Simulation summary

| compound | symmetry | system | theory | remark | vacancy–solute binding energy, positive for attraction [eV] |
|---|---|---|---|---|---|
| HfN (hafnium nitride) | Fm-3m, No. 225 | La diffusion via vacancies, replacing hafnium, with a hafnium-site vacancy as its partner | PBEsol on r²SCAN geometries | not checked against measurements | 0.03 |
| NiSi2 | Fm-3m | Co migration by the vacancy mechanism, starting from Co on Si's site and a vacancy of Si, whose lowest pair has Co moved to Ni's site | r2SCAN | not checked against measurements; the host rearranges differently round the pair and the lone vacancy | 0.77 |
| Mo3Si | Pm-3n | In migration by the vacancy mechanism, on Mo's site, paired with a vacancy of Mo | r2SCAN | not checked against measurements | 1.63 |
| MoC (molybdenum monocarbide) | P-6m2, No. 187 | Zn diffusion via vacancies, replacing carbon, with a carbon-site vacancy as its partner | optB86b-vdW on r²SCAN geometries | not checked against measurements | 0.35 |
| TiSi (titanium monosilicide) | Pnma, No. 62 | Ga diffusion via vacancies, Si-site substitution plus Si vacancy, b < c < a cell convention | PBEsol on r²SCAN geometries | not checked against measurements | -0.03 |
| Ru2Al3 | I4/mmm | V migration by the vacancy mechanism, on Ru's site, paired with a vacancy of Ru | r2SCAN | not checked against measurements | 0.14 |
| AuAl2 | Fm-3m | Ag migration by the vacancy mechanism, on Al's site, paired with a vacancy of Al | optB86b-vdW on r²SCAN geometries | not checked against measurements | 0.09 |
| ZrN (zirconium nitride) | Fm-3m, No. 225 | Be diffusion via vacancies, replacing nitrogen, with a nitrogen-site vacancy as its partner | RPBE on r²SCAN geometries | not checked against measurements | 0.19 |
| OsAl | Pm-3m, No. 221 | Re diffusion via vacancies, starting from an Re_Os–V_Os pair, whose minimum-energy arrangement puts Re on the Al sublattice | optB86b-vdW on r²SCAN geometries | not checked against measurements; the host rearranges differently round the pair and the lone vacancy | -0.05 |
| NbN (niobium nitride) | P-6m2, No. 187 | Ta diffusion via vacancies, replacing niobium, with a niobium-site vacancy as its partner | optB86b-vdW on r²SCAN geometries | not checked against measurements | 0.01 |
| TaB2 (tantalum diboride) | P6/mmm, No. 191 | Pt diffusion via vacancies, replacing tantalum, with a tantalum-site vacancy as its partner | optB86b-vdW on r²SCAN geometries | not checked against measurements | 0.51 |
| HfC (hafnium carbide) | Fm-3m, No. 225 | Ga diffusion via vacancies, replacing hafnium, with a hafnium-site vacancy as its partner | RPBE on r²SCAN geometries | not checked against measurements; a lower resting form isn't counted | 1.58 |
| NbC | Fm-3m | Bi migration by the vacancy mechanism, on Nb's site, paired with a vacancy of Nb | PBEsol on r²SCAN geometries | not checked against measurements; the ideal crystal is unstable in this method; the host rearranges differently round the pair and the lone vacancy | 0.73 |
| WC | P-6m2 | Rh migration by the vacancy mechanism, on W's site, paired with a vacancy of W | r2SCAN | not checked against measurements | 0.64 |
| Ni2Al3 | P-3m1 | Y migration by the vacancy mechanism, on Al's site, paired with a vacancy of Al | r2SCAN | not checked against measurements; the host rearranges differently round the pair and the lone vacancy | 2.22 |
| IrAl | Pm-3m, No. 221 | Bi diffusion via vacancies, replacing iridium, with an iridium-site vacancy as its partner | r2SCAN | not checked against measurements; the ideal crystal is unstable in this method; may not be converged with the cell's size | 0.45 |
| MoP (molybdenum phosphide) | P-6m2, No. 187 | Mn diffusion via vacancies, replacing phosphorus, with a phosphorus-site vacancy as its partner | RPBE on r²SCAN geometries | not checked against measurements | 0.01 |
| VN (vanadium nitride) | P-6m2, No. 187 | Pt diffusion via vacancies, replacing vanadium, with a vanadium-site vacancy as its partner | RPBE on r²SCAN geometries | not checked against measurements; a structure wasn't relaxed in its final electronic state | 1.06 |
| ScAl | Pm-3m, No. 221 | In diffusion via vacancies, replacing aluminum, with an aluminum-site vacancy as its partner | optB86b-vdW on r²SCAN geometries | not checked against measurements | 0.05 |
| NbSi2 (niobium disilicide) | P6222, No. 180 | Os diffusion via vacancies, replacing niobium, with a niobium-site vacancy as its partner | optB86b-vdW on r²SCAN geometries | not checked against measurements | 0.42 |
| MoSi2 | I4/mmm | Cd migration by the vacancy mechanism, on Si's site, paired with a vacancy of Si | RPBE on r²SCAN geometries | not checked against measurements; may not be converged with the cell's size | -0.02 |
| Ti2AlC | P63/mmc, No. 194 | Na diffusion via vacancies, replacing aluminum, with an aluminum-site vacancy as its partner | RPBE on r²SCAN geometries | not checked against measurements; a structure wasn't relaxed in its final electronic state | 0.07 |
| Ti2CN | I41/amd, No. 141 | Os diffusion via vacancies, atomically ordered alloy, impurity substituting for titanium and paired with a vacant titanium site | optB86b-vdW on r²SCAN geometries | not checked against measurements | 0.41 |
| RuTi | Pm-3m, No. 221 | Re diffusion via vacancies, replacing ruthenium, with a ruthenium-site vacancy as its partner | RPBE on r²SCAN geometries | not checked against measurements | -0.02 |